DFT results

At the r2SCAN level, CaGdLiS$_3$ in C2/m shows an average QTAIM atomic volume of Li of 3.7 Å³, an average QTAIM atomic volume of Ca of 14.0 Å³, an average QTAIM atomic volume of Gd of 16.2 Å³ and an average QTAIM atomic volume of S of 31.8 Å³.